First-principles data

monoclinic Ru3As2 (P2/m, #10)
functional: r2SCAN+rVV10
formation energy: -0.20 eV/atom

orthorhombic MnOF (Pmmn, #59)
functional: r2SCAN+rVV10
formation energy: -2.39 eV/atom

CrNbO5 (P4/n)
functional: r2SCAN+U+rVV10
formation energy: -2.27 eV/atom

monoclinic AgMnSbO4F2 (P2_1/c, #14)
functional: r2SCAN+U
formation energy: -1.72 eV/atom

monoclinic Sc2B3N5 (P2_1/c, #14)
functional: r²SCAN
formation energy: -1.63 eV/atom

triclinic Be2B6O11 (P-1, #2)
functional: PBEsol
formation energy: -2.54 eV/atom

LiMgPdSn-type VCoRuSi
functional: r²SCAN
formation energy: -0.54 eV/atom

orthorhombic Ir2S3 (Pbcn, #60), no spin
functional: r2SCAN+rVV10
formation energy: -0.52 eV/atom
experiment: Ir2S3 (Pbcn): formation enthalpy -56 kcal/mol (298 K)

monoclinic Ni2SiO5 (C2/m, #12)
functional: r2SCAN+U
formation energy: -1.73 eV/atom

triclinic Li4Mg4Zn4Ta7VN20 (P1, #1)
functional: HSE06
formation energy: -0.92 eV/atom

orthorhombic Co3Rh5 (Amm2, #38)
functional: r²SCAN
formation energy: 0.01 eV/atom

orthorhombic Ag2Al (Immm, #71), no spin
functional: r²SCAN
formation energy: -0.04 eV/atom

CuAl2SiTe6 (P21)
functional: r2SCAN+rVV10
formation energy: -0.29 eV/atom

MnFe4Ga (Cmmm)
functional: PBEsol
formation energy: -0.02 eV/atom

cubic Sc2RuAl (Fm-3m, #225)
functional: r²SCAN
formation energy: -0.56 eV/atom

cubic ReSi3 (Pm-3n, #223), no spin
functional: r²SCAN
formation energy: 0.17 eV/atom

rhombohedral CdSnMo2O6 (R3, #146)
functional: r2SCAN+U
formation energy: -1.79 eV/atom

Y6B (Cmcm)
functional: r²SCAN
formation energy: -0.05 eV/atom

CaY2Ti2O7 (Cm)
functional: r2SCAN+U
formation energy: -3.52 eV/atom

tetragonal Mn5FeGe2 (P-4m2, #115)
functional: r²SCAN
formation energy: -0.12 eV/atom

triclinic GeAs2Se5 (P1, #1), no spin
functional: r2SCAN+rVV10
formation energy: -0.14 eV/atom

rhombohedral V5O6 (R-3, #148)
functional: r2SCAN+U
formation energy: -2.29 eV/atom

hexagonal TiTaB4 (P6/mmm, #191)
functional: r²SCAN
formation energy: -0.93 eV/atom

SiTe2Se2 (P21)
functional: r2SCAN+rVV10
formation energy: -0.27 eV/atom